Computed values

Q: What does rev-vdW-DF2//r2SCAN+rVV10 give for the reaction GeCl4(g) → GeCl3* + Cl* (dissociative adsorption) at the two atoms of one dimer (bare Si and bare Si) on otherwise H-terminated Si(001)-(2×1) (slab model with a 2.36 nm² lateral cell) (remark: r2SCAN+rVV10 missed its lab check on barriers)?
A: The activation barrier (from the adsorbed state) is 0.17 eV, the transition-state energy (relative to the separated reactants) is -0.24 eV, the reverse barrier is 2.91 eV and the overall barrier (largest rise from any state to a later one) is 0.17 eV.

Task: estimate the r2SCAN result for an O atom (of a hydroxyl; neighbours Ga at 1.85 Å (which has 4 O), Zn at 2.03 Å (4 O), Zn at 2.47 Å (3 O); H at 0.977 Å; 0.98 Å from the defect) at interstitial H (charge -1; as a hydroxyl; nearest metals Ga at 2.5 Å, Ga at 2.5 Å, Zn at 2.5 Å, Zn at 2.6 Å and Zn at 2.8 Å) in amorphous Ga-Zn-O with Ga:Zn = 1:1 (remark: such values missed their lab check; a learned potential made the glass; metals trap two of the electrons, and in HSE06 such forms are almost never as stable as charge +1).
Answer: quadrupole coupling C_Q of ¹⁷O -6.71 MHz and field-gradient asymmetry η 0.81

Q: What does rev-vdW-DF2 give for SiHN(CH3)2 on the silicon-terminated IrSi(011) surface, Miller index referred to axes b < a < c (remark: this method missed its lab check)?
A: The formation energy (against CH4(g), NH3(g), SiH4(g) and H2(g)) is -0.88 eV.

Q: What does RPBE + a wind-force scattering model give for the exchange of a host Ru atom with a neighboring Ru vacancy in RuSi (space group Pm-3m) (jump distance 2.91 Å, fractional displacement (1, 0, 0)) (remark: the same calculation in r2SCAN missed its lab check; its sign is often wrong in transition metals)?
A: The electron-wind coefficient K, the wind's effective charge times the resistivity (negative if pushed along the electron flow) (current along the jump) is -406 μΩ cm.